When ε-Cu15Si4 is calculated with DFT-r2SCAN, the volume-normalised absorption cross-section of a small spherical particle in water over 400–700 nm is 18 μm²/μm³ and the volume-normalised absorption cross-section of a small spherical particle in water over 700–1350 nm is 4.7 μm²/μm³.
When GaBi (P4/nmm) is calculated with r2SCAN+rVV10, the color coordinate L* is 80, the CIELAB red-green coordinate a* is 1, the b* value is -11 and the C* is 11.
We ran DFT-r2SCAN on Rb2TaOF5 (I4mm) and found that its electron band mass is 18.00 m_e.
We ran DFT-r2SCAN on AmBO3 (Pnma) and found that its net magnetization is 0.00 μ_B/atom.
When RbCaCdCl5 (C2/c) is calculated with r2SCAN+rVV10, the electron DOS mass m_de is 0.54 m_e, the effective density of states in the conduction band at room temperature is 9.9e+18 per cm³, the E_CB2 − E_CB1 is 0.82 eV, the hole effective mass is 6.8 m_e, the hole density-of-states effective mass is 7.4 m_e and the N_V (300 K) is 5e+20 per cm³.
We ran DFT-r2SCAN on Ag3Al5 (Cm) and found that its NN Ag–Al separation is 2.73 Å.
We ran DFT-r2SCAN on Sc6SiP2S3 (C2/m) and found that its DOS(E_F) is 0.29 per eV per atom.
When Cs3Ru2Cl9 (P63/mmc) is calculated with r2SCAN+rVV10, the G is 10.1 GPa, the tensile modulus is 25.2 GPa, the Poisson ratio is 0.25, the density ρ is 3.95 g/cm^3, the bulk modulus B is 17.0 GPa and the universal anisotropy is 0.09.
We ran r2SCAN+U on CoTiV4O12 (C2) and found that its average Bader volume of Co is 10.1 Å³, its average Bader volume of Ti is 6.8 Å³, its average Bader volume of V is 7.7 Å³ and its average Bader volume of O is 15.8 Å³.
When Ti4C3N (Pm-3m) is calculated with DFT-r2SCAN, the EFG tensor eigenvalue V_zz for C is -0.08 ×10²¹ V/m², the EFG asymmetry (C) is 0.00 and the EFG tensor eigenvalue V_zz for N is 0.00 ×10²¹ V/m².
We ran r2SCAN+rVV10 on NbSbTe4 (Cmc21) and found that its Nb-4d N(E_F) per eV per Nb atom is 0.38, its Sb-5s N(E_F) per eV per Sb atom is 0.074, its Sb-5p N(E_F) per eV per Sb atom is 0.14, its Te-5s N(E_F) per eV per Te atom is 0.006 and its Te-5p N(E_F) per eV per Te atom is 0.16.
When strontium magnesium pyrophosphate (P21/c) is calculated with DFT-r2SCAN, the bulk modulus B is 68 GPa.